Calculations on Fe1 Ni1 Pt1 Rh1 (Pmmm) with WC yield a net spin moment of 1.2 Bohr magnetons per atom. With BEEF-vdW, we obtain for Ca1 Fe1 N2 Pb1 (C2/m) a net spin moment of 0.4 Bohr magnetons per atom. With DFT (LDA), we obtain for Cr2 S6 Ti1 (C2/m) (-1.5% [010] uniaxial strain) (remark: doubtful: the run may have ended in a false, metastable or unconverged electronic or spin state) a net spin moment of 0.0 Bohr magnetons per atom. With rVV10, we obtain for FeGe2 (I4/mcm) a net spin moment of 0.4 Bohr magnetons per atom. With DFT (r2SCAN), we obtain for Co1 Fe5 Ni2 (I4/mmm) a net spin moment of 2.1 Bohr magnetons per atom. Calculations on Ag2 Cr1 F1 S2 (P-3m1) (moments aligned ↑↑↓↓) with WC+U yield a net spin moment of 0.0 Bohr magnetons per atom. Calculations on Cu7 Ni5 (P3m1) with DFT (PBEsol) yield a net spin moment of 0.1 Bohr magnetons per atom. Calculations on antifluorite K2ReCl6 (Fm-3m) (+3% uniaxial strain along [001]) with DFT (LDA) (remark: not the ground state) yield a net spin moment of 0.3 Bohr magnetons per atom. Calculations on Ba1 Bi2 Co1 (Cmcm) (AFM stacking of FM (001) layers) with DFT (PBEsol) yield a net spin moment of 0.0 Bohr magnetons per atom. Calculations on Ga1 Ni9 Sc2 (P4/mmm) with DFT (LDA) yield a net spin moment of 0.1 Bohr magnetons per atom. With PBEsol+SOC, we obtain for Hf1 Te6 Ti1 V1 (P3m1) a net spin moment of 0.1 Bohr magnetons per atom. With DFT (PBEsol), we obtain for Al1 B4 Mn3 (Pmmm) (-1% biaxial strain parallel to (001)) a net spin moment of 0.3 Bohr magnetons per atom. With WC, we obtain for Cs2 I6 Li1 Mn1 (P-3m1) a net spin moment of 0.4 Bohr magnetons per atom. With DFT (PBEsol), we obtain for Ru2Pt2PdMn2Ni (C2/m) a net spin moment of 0.7 Bohr magnetons per atom. With mBEEF, we obtain for Cs2 F6 Mn1 (P-3m1) (+2% biaxial strain parallel to (0001)) a net spin moment of 0.3 Bohr magnetons per atom. Calculations on rutile CrO2 (P42/mnm) with DFT (LDA) (remark: not the ground state) yield a net spin moment of 0.0 Bohr magnetons per atom. In the lab, it shows a saturation moment per atom of 0.667 μB (0 K). With DFT (PBEsol), we obtain for α-Sr2VO4 (I4/mmm) (-1.5% biaxial strain parallel to (100)) a net spin moment of 0.1 Bohr magnetons per atom. Calculations on Co1 Fe2 Mn4 Ni3 Pd2 (I4mm) with DFT (r2SCAN) yield a net spin moment of 2.2 Bohr magnetons per atom. Calculations on Pb2FeSbO6 (Fm-3m) with LAK (remark: not the ground state) yield a net spin moment of 0.5 Bohr magnetons per atom. With DFT (PBE), we obtain for Mg2BeCo5B2 (P4/mbm) a net spin moment of 0.0 Bohr magnetons per atom. With HISS, we obtain for Co1 Mn2 O4 S2 (Cm) (+0.8% [010] uniaxial strain) (remark: doubtful: the k-mesh, or the interpolation on it, may be too coarse) a net spin moment of 0.7 Bohr magnetons per atom. Calculations on Fe1 Li1 O6 Sn2 (R3) (++− spin pattern) with WC+U yield a net spin moment of 0.2 Bohr magnetons per atom. With DFT (r2SCAN), we obtain for Ag2 Mn1 S4 Si1 (I-42m) (120° spiral magnetic order) a net spin moment of 0.0 Bohr magnetons per atom. Calculations on Ti3Co3NiPtAl2 (Cm) (-3.6% uniaxial strain along [010]) with DFT (PBEsol) yield a net spin moment of 0.1 Bohr magnetons per atom.